- (110) Sc2ZnAl surface (P4/mmm, No. 123), 7.0 Å thick: PBEsol near-Fermi-level density of states (DOS, window half-width ≈ 0.2 eV) 0.894 states/eV per atom
- (100) Hf6MoAl surface (I4/mmm, No. 139), 9.0 Å thick: HSEsol near-Fermi-level density of states (DOS, window half-width ≈ 0.2 eV) 0.723 states/eV per atom
- half-Heusler MgPdSb (F-43m): LDA near-Fermi-level density of states (DOS, window half-width ≈ 0.2 eV) 0.415 states/eV per atom, avg. Fermi velocity v_F 8.089 10⁵ m/s
- CsNaCd2Sb2 (P-3m1): LDA near-Fermi-level density of states (DOS, window half-width ≈ 0.2 eV) 0.076 states/eV per atom